First-principles data

With r2SCAN+rVV10, we obtain for reconstructed F/NH-containing amorphous Si3N4 with 5.2 nm⁻² of adsorbed HF (1.16 nm² cell) (remark: a rebuilt layer, which a real surface needn't reach; one patch of a glass that a learned potential made) a mean Bader charge (added H bonded to 1 N) of 0.46 e and a mean H-N bond length (added H bonded to 1 N) of 1.027 Å. Calculations on rearranged bare monoclinic ZrO2(001) after replacement of 8.4 O/nm² with 2 F each (1.07 nm² cell) with r2SCAN+rVV10 (remark: a rebuilt layer, which a real surface needn't reach) yield a mean Bader charge (added F bonded to 2 Zr) of -0.74 e and a mean F-Zr bond length (added F bonded to 2 Zr) of 2.098 Å.